{"formula": "Fe5Rh6Pt", "sg": "Cmmm", "xc": "r2SCAN", "magnetization M [μB/atom]": 1.92}
{"formula": "Mn5Co2", "sg": "R-3m", "xc": "r2SCAN", "magnetization M [μB/atom]": 0.00}
{"formula": "Ag4BiF8", "sg": "R-3m", "xc": "r2SCAN", "magnetization M [μB/atom]": 0.08}
{"formula": "CaCrSi2O6", "sg": "C2/c", "xc": "r2SCAN+U", "magnetization M [μB/atom]": 0.00}